Simulation summary

compound & space group & case & method & remark & result & experiment \\
\hline
tetragonal ZrOS & P4/nmm & neutral Zr vacancy, 24-atom cell & DD-RSH-CAM & - & calculated widest gap near the Fermi level 1.840 eV; calculated gap between filled and empty levels 0.000 eV & - \\
ordered Hf0.2Ti0.8Te2 & P-3m1 & selenium atom occupying a tellurium lattice site (site 5 of 5), 1/30 substitution & rVV10 & - & substitution energy -0.58 eV & - \\
TiAl5 & Cmmm & neutral Al vacancy (site 1 of 3), 36-atom cell & r²SCAN & - & density of states within about 0.4 eV of the Fermi level 0.543 states/eV per atom & - \\
ordered In0.5Ga0.5P0.5Sb0.5(100) surface & Pmm2 & 6.3 Å thin film & r²SCAN & - & mean distance to the nearest neighbour 2.516 Å; distance between the film's outermost nuclei 5.043 Å; shortest distance between two atoms 2.352 Å & - \\
ordered Ta0.5Nb0.5VO5 & P1 & neutral vacant vanadium site (5-fold site), 28-atom simulation cell & r²SCAN & doubtful & net spin moment of the cell 1 μB; largest spin moment on one atom 0.785 μB & - \\
HgS & P42/mnm & In substituting for Hg, 1 in 16 & HSE06 & - & calculated widest gap near the Fermi level 0.472 eV; calculated gap between filled and empty levels 0.000 eV & undoped HgS (cinnabar (alpha), P3121): band gap 2.1 eV (direct) \\
ordered Sn0.0625Si0.4375Ge0.5 & P-42m & neutral vacant silicon site (site 4 of 4), 32-site supercell, all Δμ = 0 relative to the elemental phases & r²SCAN & - & formation energy 2.85 eV & - \\
rock-salt NpTe(110) surface & - & 8.6 Å thin film & r2SCAN+SOC & - & calculated band gap 0.00 eV & - \\
BaCo3NiO8 & R-3m & - & r²SCAN & - & calculated widest gap near the Fermi level 0.296 eV & - \\
C4NbZr3 & Cmmm & - & PBEsol+DMFT & - & largest lasting moment of a d shell in the paramagnet 0.037 μB; largest instantaneous moment of a d shell 1.639 μB & - \\
In2IrO6(100) surface & Pnnm & 10.0 Å thin film & HISS+SOC & - & calculated band gap 0.00 eV & - \\
NbRu2Fe & P4/mmm & (110) surface, 6.6 Å film & LDA (VWN) & - & net magnetic moment 0.82 μB/atom & - \\
GaSiTi6 & P-6m2 & arsenic atom occupying a silicon lattice site, 1/6 substitution & GAM & - & density of states within about 0.4 eV of the Fermi level 0.992 states/eV per atom & - \\
Cr3NbTa3 & P-6m2 & - & MS-B86bl & doubtful: it includes the strain energy of another functional's geometry & energy of mixing from Ta4Cr3 and Nb4Cr3 in the P6/mmm structure -1.309 meV/atom & - \\
PtNi3 & I4/mmm & - & r²SCAN & - & net magnetic moment 0.70 μB/atom & Ni0.75Pt0.25 (alloy): saturation moment per atom 0.44 μB \\
Ba3Sn2(100) surface & P4_32_12 & 13.1 Å thin film & WC & doubtful: it includes the strain energy of another functional's geometry & surface energy 0.59 J/m2 & - \\